compound & system & theory & remark & energy relative to the wurtzite film [meV per formula unit] \\
\hline
AlN:Sc (8.33 cat%), layered hexagonal structure with the layers fixed flat & clamped to the wurtzite phase's (0001) plane at -3% biaxial strain, one quasi-random Al44Sc4N48 cell & DFT (LDA) & not checked against measurements & 616.5 \\
GaN:Sc (25 cat%), layered hexagonal structure with the layers fixed flat & clamped to the wurtzite phase's (0001) plane at +2% biaxial strain, one quasi-random Ga36Sc12N48 cell & HSE06 on r²SCAN+rVV10 geometries & not checked against measurements & 293.0 \\
layered hexagonal (held flat) Al0.75Sc0.25N with Ga on 16.7% of the cation sites & clamped to the wurtzite phase's (0001) plane at -1% biaxial strain, one quasi-random Al28Sc12Ga8N48 cell & DFT-PBEsol & not checked against measurements & 364.2 \\
Al$_{0.75}$Sc$_{0.25}$N:La (8.33 cat%), layered hexagonal structure with the layers fixed flat & clamped to the wurtzite phase's (0001) plane at -1% biaxial strain, one quasi-random Al32Sc12La4N48 cell & DFT (LDA) & not checked against measurements & 360.0 \\
Al$_{0.67}$Sc$_{0.33}$N:Ga (16.7 cat%), layered hexagonal structure with the layers fixed flat & clamped to the wurtzite phase's (0001) plane at +2% biaxial strain, one quasi-random Al24Sc16Ga8N48 cell & HSE06 on r²SCAN+rVV10 geometries & not checked against measurements & 155.4 \\
Al$_{0.67}$Sc$_{0.33}$N:Ga (8.33 cat%), layered hexagonal structure with the layers fixed flat & clamped to the wurtzite phase's (0001) plane at -1% biaxial strain, one quasi-random Al28Sc16Ga4N48 cell & DFT-r2SCAN & not checked against measurements & 324.6 \\
GaN:Y (33.3 cat%), layered hexagonal structure with the layers fixed flat & clamped to the wurtzite phase's (0001) plane at +1% biaxial strain, one quasi-random Ga32Y16N48 cell & DFT-r2SCAN & not checked against measurements & 288.9 \\
AlN:La (8.33 cat%), layered hexagonal structure with the layers fixed flat & clamped to the wurtzite phase's (0001) plane at -3% biaxial strain, one quasi-random Al44La4N48 cell & r²SCAN+rVV10 & not checked against measurements & 580.9 \\